First-principles data

Crystal & Space group & Case & Theory & Result \\
\hline
C40 chromium disilicide(10-11) surface & P6222 & outermost layer Si, subsurface CrSi, from the bulk band edges & DFT (r2SCAN) & electron affinity (EA) 4.12 eV \\
monoclinic HZO (HfZrO4) & Pc & complex of aluminum on the zirconium site and aluminum on the zirconium site, an ordered alloy & hybrid DFT (HSE06) & pair binding energy for (Al(Zr)–Al(Zr))′′ formed from Al(Zr)′ + Al(Zr)′ (isolated defects minus complex) 0.15 eV \\